Computed values

r2SCAN ΔSCF predicts that a Hf atom (bonded to 6 O at 1.98 to 2.28 Å; bonded to the added O; 3.0 Å into the amorphous HfO2 from the electrode's outer plane) at interstitial O (1.9 Å into the amorphous HfO2 from the electrode's outer plane) in a stack of TaN(001)/amorphous HfO2/TaN(001) with an excess of 4.8 O atoms nm⁻² (remark: atoms' shifts narrowly missed their lab check; one small model of the interface; the stack has a lower, rebuilt form; includes a wider rearrangement of the stack; a final state screened by an electron from the metal, up to 1 eV under the poorly screened one; the oxide's binding energies are probably too high) has a difference of the Hf 4f binding energy from that of gaseous HfF4 (the solid's counted from the Fermi level, and the gas's from the vacuum level) of -8.19 eV. HSE06 on r2SCAN geometries predicts that an O atom (bonded to 3 Ga; 2.82 Å from the defect) at an O vacancy holding one H (charge -1; as H on metal; the missing O was bonded to 3 Ga; nearest metals Ga at 1.6 Å, In at 2.2 Å, Ga at 2.3 Å, Ga at 2.9 Å and Ga at 3.4 Å) in amorphous In-Ga oxide (In:Ga = 1:2) (remark: such values missed their lab check; a learned potential made the glass; metals trap two of the electrons, and in HSE06 such forms are almost never as stable as charge +1) has a quadrupole coupling C_Q of ¹⁷O of 5.11 MHz. LAK ΔSCF on r2SCAN geometries predicts that a Hf atom (bonded to 5 O at 2.03 to 2.17 Å and 1 F at 2.15 Å; bonded to the added F; 3.0 Å into the orthorhombic Hf0.5Zr0.5O2 from the electrode's outer plane that the polarization points towards) at interstitial F (2.4 Å into the orthorhombic Hf0.5Zr0.5O2 from the electrode's outer plane that the polarization points towards) in a stack of TiN(111)/orthorhombic Hf0.5Zr0.5O2/TiN(111) stack with 5.6 additional O atoms per nm² (remark: atoms' shifts narrowly missed their lab check; one small model of the interface; the oxide has a head-to-head domain wall; without the defect, a final state screened by an electron from the metal, up to 1 eV under the poorly screened one; a final state screened by an electron from the metal, up to 1 eV under the poorly screened one; the frozen core made Hf's shifts 21% too large in test molecules) has a core-level Hf 4f binding-energy shift (relative to the same atom without the defect) of 0.01 eV. G0W0@ωB97X-D3(BJ)//ωB97X-D3(BJ) gives gaseous toluene a binding energy of occupied level 7 (counted from the highest, with levels of like energy grouped) of 14.4 eV, a binding energy of occupied level 8 (counted from the highest, with levels of like energy grouped) of 14.5 eV, a binding energy of occupied level 9 (counted from the highest, with levels of like energy grouped) of 15.5 eV, a binding energy of occupied level 10 (counted from the highest, with levels of like energy grouped) of 17.1 eV, a binding energy of occupied level 11 (counted from the highest, with levels of like energy grouped) of 19.1 eV and a binding energy of occupied level 12 (counted from the highest, with levels of like energy grouped) of 19.7 eV. r2SCAN gives an O atom (bonded to 4 In; 2.59 Å from the defect) at interstitial H (charge -1; as H on metal; nearest metals Ga at 1.7 Å, In at 1.9 Å, Ga at 2.9 Å, Ga at 3.0 Å and In at 3.5 Å) in In-Ga-O in the amorphous phase (In:Ga at. ratio 1:1) (remark: such values missed their lab check; a learned potential made the glass; usually not the lowest form at this charge) a quadrupole coupling C_Q of ¹⁷O of 3.25 MHz and a field-gradient asymmetry η of 0.10. rev-vdW-DF2 predicts that the reaction CH3CH2I* → CH3CHI* + H* on Rh(111) precovered with 2.5 Me-amd per nm² (1.57 nm² cell, Me-amd: N,N'-dimethylacetamidinate) (remark: this method missed its lab check on clean surfaces' barriers; the barrier may be too high, as the path starts above the reactants' lowest state) has an activation barrier from the adsorbed reactant of 1.12 eV and a reverse activation barrier from the separately adsorbed products of 0.56 eV. r2SCAN+rVV10 predicts that HBr adsorbed on α-cristobalite SiO2(101) with 4.9 Si-H per nm² (coverage 0.61 per nm², intact) has a shortest hydrogen bond (Br-H···O, from the adsorbate's H to the acceptor) of 2.05 Å and a largest change in Br-H bond length on adsorption of 0.011 Å. transition-state theory on PBEsol with r2SCAN+rVV10's prefactor gives a lone Mo ad-atom on W(100) (remark: the same calculation in r2SCAN+rVV10 missed its lab check on barriers) a rate per path of hopping in the second easiest direction (25 °C) of 9.1e-28 s⁻¹, a rate per path of hopping in the second easiest direction (100 °C) of 8.7e-20 s⁻¹, a rate per path of hopping in the second easiest direction (250 °C) of 1.1e-10 s⁻¹ and a rate per path of hopping in the second easiest direction (400 °C) of 1.2e-05 s⁻¹. HSE06 + transition-state theory with a kT/h prefactor predicts that a near-interface O vacancy at SiO2 on fully relaxed Si0.25Ge0.75(001) (0.1 Å into the Si0.25Ge0.75 from interface 1, total charge +1, reaction: Si-H-Si → Si-Si + H on a nearby anion) (remark: one path at one site in one model; not checked against measurements) has a log10 of the zero-point-corrected forward rate per second (at 125 °C) of -10.5 and a log10 of the zero-point-corrected forward rate per second (at 400 °C) of -0.7. rev-vdW-DF2 gives the reaction Al(C2H5)2(dmap)* → Al(C2H5)2* + dmap* on Al/Cu-terminated η2-CuAl(001) (axes b < c < a) (dmap: 1-dimethylamino-2-propoxide) (remark: this method missed its lab check; no saddle was found on the path) an energy of the proposed path's top above the adsorbed reactant of 0.89 eV and an energy of the proposed path's top relative to the gas-phase reactant of -1.23 eV. rev-vdW-DF2 on r2SCAN+rVV10 geometries predicts that the reaction Si-O + HBr → Si-Br + H-O of one molecule with one Si-O bond in HfSiO4 in the amorphous state (lowest found in a search over such bonds) (remark: barely checked against measurements; a learned potential made the glass; probably about 0.2 eV too low, to judge by coupled cluster on molecules; the search is unsure in glasses with a metal; the molecule may have easier ways to react; the attacked bond doesn't fully break; a higher saddle may lie on the way) has a transition-state energy (relative to the free gas and the empty glass) of 0.44 eV. rev-vdW-DF2 with HSE06 band edges gives rhodium at the aluminum position in InAl3P4 in #215 (an ordered alloy, with the pure elements as reservoirs) (remark: not checked against measurements) a formation energy with Fermi level in mid gap of 2.27 eV and a most stable charge with Fermi level in mid gap of 0.00 e.